Calculated properties

Within r²SCAN ΔSCF on r²SCAN+rVV10 geometries, a surface Zn atom (bonded to 2 O, and to C of the adsorbate; 2.9 Å below the adsorbate-free surface's top heavy atom) beside intact adsorbed hexafluorobutadiene on pristine surface of amorphous InGaZnO4 (surface concentration Γ = 0.86 nm⁻²) (remark: its lab check passed, but had no case like this; one small patch, and a learned potential made the glass; its calibration, in a metal, may not carry over; a bond of the surface opens) is found to have a core-level Zn 2p3/2 binding energy (from the vacuum level of the adsorbate-free surface, calibrated to one measured line) of 1027.63 eV.